Computed values

Crystal; Space group; System; Theory; Remark; Result
ordered Hf₀.₅Zr₀.₅O₂; Pc; gallium at the hafnium position complexed with a vacant oxygen site, on the O site with 2 Hf + 1 Zr neighbours at a mean 2.11 Å, net spin 1 μB at charge 0 and 0 μB at charge -1; DD-r2SCAN; "one charge is never the lowest (negative U); one vibration describes it poorly; such barriers missed their lab check, and real ones can be far lower"; "classical capture barrier from the configuration-coordinate curves (electron capture at charge 0) 0.35 eV; Marcus capture barrier (electron capture at charge 0) 0.10 eV"
gas-phase ligand exchange Rh(Me-amd)(CO)2 + SiH3N(CH3)2 → Rh(N(CH3)2)(CO)2 + SiH3N(C(CH3)(NCH3))(CH3); -; Me-amd: N,N'-dimethylacetamidinate; transition-state theory with Eckart tunneling on ωB97M-V//ωB97X-D3(BJ); "not checked against measurements; in ωB97M-V at 300 °C it's limited by the products' separation, so only an upper bound"; "log10 of the rate constant in cm³ molecule⁻¹ s⁻¹ (100 °C, high-pressure limit) -25.7; log10 of the rate constant in cm³ molecule⁻¹ s⁻¹ (200 °C, high-pressure limit) -22.2; log10 of the rate constant in cm³ molecule⁻¹ s⁻¹ (300 °C, high-pressure limit) -19.9; log10 of the rate constant in cm³ molecule⁻¹ s⁻¹ (400 °C, high-pressure limit) -18.5"
clean (001) surface of anatase TiO₂ with 3.1 O nm⁻² exchanged for Cl at a ratio of 2 Cl per O; -; removal of one surface atom as TiCl4(g), 1.28 nm² cell; r2SCAN+rVV10; "not checked against measurements; a rebuilt layer, which a real surface needn't reach; an upper bound; the starting surface has a lower form"; removal energy (at the easiest site found, with any ligands taken from the surface) 3.42 eV
adsorbed CH₃ on tetragonal WSi₂(112) (Si termination, 18.5 W/nm² preadsorbed); -; 1.24 nm² cell; optB88-vdW//rev-vdW-DF2; "the same calculation in rev-vdW-DF2 missed its lab check on clean surfaces; the layer is metastable"; "adsorption energy (negative if bound) -3.08 eV; change in adsorption energy from the clean surface (positive if weaker) -0.21 eV"